HSE06 predicts that a La dopant on a Hf site (La<sub>Hf</sub>) in polar orthorhombic hafnium dioxide in #29 (charge +1, spin 1, about C1 symmetry, nucleus: Hf with 7 O at 2.03 to 2.26 Å, 8.28 Å from the atom with the most spin) (remark: a lower, rearranged state exists; the defect's images may have set the spin's place; the electron may be partly the host's own) has a net spin on the atom (in its Voronoi cell) of 0.007 electrons, a net p spin on the atom (in its PAW sphere) of 0.003 electrons and a net d spin on the atom (in its PAW sphere) of 0.003 electrons.
r2SCAN on HSE06 geometries gives a Rh dopant on a Si site (Rh<sub>Si</sub>) in 4H-silicon carbide (4H polytype, charge 0, spin 1/2, on the hexagonal site of Si, about Cs symmetry, nucleus: Si with 4 C at 1.84 to 1.89 Å, 3.12 Å from the atom with the most spin, mean of 2 alike) a net spin on the atom (in its Voronoi cell) of 0.010 electrons.